Simulation summary

The (11-20) face of Cu2CoRu in P3m1, #156 (3.9 Å film) was studied in GGA-PBEsol, where its γ_surf equals 2.49 J m⁻².
Within PET-MAD-S 1.6 (machine-learned potential), Zn8Se2Te3S3 in Pm is found to have an E_f of -0.78 eV per atom.
Within GGA-PBE, FeTeO4F in C2/c (remark: not the ground state) is found to have a calculated energy band gap of 0.22 eV.
The point defect Te_Cl in MgCl2 in P42/mnm, #136 (under -1% of biaxial strain in the (001) plane, 1 in 16) was studied in GGA-PBEsol (remark: doubtful: it includes the strain energy of another functional's geometry), where its substitutional energy equals 3.72 eV.
Within LAK, the (10-10) face of ZrLi2F6 in P-31m, #162 (8.6 Å film) is found to have a valence band maximum below the vacuum level of 9.37 eV.
Within MACE-MPA-0 (machine-learned potential), IrCuAl4 in I422 is found to have a bulk modulus K of 153 GPa.
GaAlIn2S2Te2 in C2, #5 was studied in HSE06@PBE, where its calculated energy band gap equals 0.92 eV.
Ga substituting for Si (next to 3 C and 1 Ge) in Si3CGe2 in P3m1 (under +2.25% of biaxial strain in the (0001) plane (on the ordered crystal's own axes), 8.33% Ga) was studied in LDA, where its density of states within about 0.4 eV of the Fermi energy equals 0.123 states/eV per atom.
A sheet of Pd3P2S8 in P-3m1, #164 (1 layer) was studied in PBE0@PBE, where its conduction band minimum below the vacuum level equals 4.04 eV.
Within GGA-PBEsol, Zn3Mg2Te5 in R3m, #160 is found to have a volume per atom of 30.0 Å³/atom.
Within GGA-PBEsol, Pt2Mo-type Ni2Mo is found to have a volume per atom of 11.9 Å³/atom.
Within optB88-vdW, the neutral point defect Se_Te in NiTeSe in P3m1, #156 (27-atom cell, from the pure elements) (remark: doubtful: it includes the strain energy of another functional's geometry) is found to have an E_form of -0.37 eV.
The (11-20) surface of MgAu2TiGe2 in R3m (6.4 Å film) was studied in GGA-PBE, where its conduction band minimum below the vacuum level equals 4.23 eV.
Within GGA-PBEsol, the neutral point defect V_Ni (site 1 of 2) in Ni3CoSi8 in Cmmm, #65 (24-atom cell) is found to have a density of states within about 0.4 eV of the Fermi energy of 0.257 states/eV per atom.
Within GGA-PBEsol, the (11-20) face of Al4CuRu in R-3m, #166 (8.2 Å film) is found to have a γ_surf of 1.52 J m⁻².
A sheet of SnGeSe2 in Pmc21, #26 (1 layer) was studied in rSCAN (remark: doubtful), where its conduction band minimum below the vacuum level equals 3.74 eV.
The (11-20) face of GaInP2 in P3m1, #156 (4.0 Å film) was studied in r²SCAN, where its γ_surf equals 0.56 J m⁻².
Within PBE+D3(BJ), a sheet of BiSbTe3 in Cm, #8 (1 layer) is found to have a conduction band minimum below the vacuum level of 4.25 eV.
Se substituting for S (next to 3 Sn) in ZrSn3S8 in R-3m (1 in 16) was studied in GGA-PBEsol, where its lattice parameter along the a axis equals 7.356 angstrom, its c equals 17.86 angstrom, its avg. dopant–NN distance (3 neighbors) equals 2.672 angstrom and its change in cell volume per atom equals 0.933 %.
Within PET-MAD-S 1.6 (machine-learned potential), Sn4S5Se2Te in Cm, #8 is found to have a bulk modulus K of 42 GPa.
BiBe2I in P3m1, #156 was studied in HSE06+D3(BJ), where its calculated direct gap E_g,dir equals 0.371 eV.
A neutral B vacancy (site 2 of 2) in YSc3B8 in P6/mmm (24-atom cell, from the pure elements) was studied in PET-OMAD-S (machine-learned potential), where its E_form equals 2.83 eV.
Within GW (G0W0@PBE), Al2GaInO6 in R3, #146 is found to have a calculated energy band gap of 5.18 eV.
Within GGA-PBE, the (0 0 1) face of KO4I in I41/a, #88 (13.0 Å film) is found to have a γ_surf of 0.13 J m⁻².
Within r²SCAN, a neutral O interstitial in CoNiSi4 in Fddd (24-atom cell) is found to have a density of states within about 0.4 eV of the Fermi energy of 0.175 states/eV per atom.
SrSc2HfGe2 in I4mm was studied in SevenNet-l3i5 (machine-learned potential) (remark: without LO-TO splitting), where its highest optical phonon frequency at Γ equals 255 cm-1.
Within GGA-PBEsol, the (1 0 0) face of BiNiP in Pca21, #29 (9.0 Å film) is found to have an electron work function of 4.19 eV.
The (1 0 0) face of TiLiO2 in I41/amd, #141 (6.1 Å film) was studied in GGA-PBEsol, where its calculated energy band gap equals 0.00 eV.
Within LDA, a sheet of InSe in R3m, #160 (1 layer) is found to have an electron effective mass m* of 0.17 m_e.
Within LAK, TiSnSiO6 in P1, #1 (remark: doubtful: it includes the strain energy of another functional's geometry) is found to have an E_f of -2.63 eV per atom.
Within r2SCAN+D3(BJ), Cu2WS4 in P-42m is found to have a volume per atom of 21.4 Å³/atom.
A (101) film of AlTh2 (about 11 Å thick, with Y for the outermost Th) was studied in GGA-PBEsol, where its density of states within about 0.2 eV of the Fermi energy equals 1.214 states/eV per atom.